Simulation summary

Task: estimate the DFT-HSE06 result for C on O's site with added H near the interface of amorphous Al2O3 on β-Ga2O3(-201) (0.8 Å into the β-Ga2O3 from interface 1) (remark: one site in one model; a metastable level; the passivant doesn't stay bonded at the defect; includes a wider rearrangement of the stack; an unsure charge correction; this method missed its lab check).
Answer: E(+5/+4) − EV(β-Ga₂O₃) 3.80 eV

Task: estimate the TASK result for a missing O atom near the interface of noncrystalline SiO₂ with the β-Ga₂O₃(010) surface (d = 4.3 Å from interface 1 into a-SiO₂, local coordination 2 × Si) (remark: one site in one model; a metastable level in HSE06; the same calculation in HSE06 missed its lab check).
Answer: E(+1/0) − EV(β-Ga₂O₃) 0.70 eV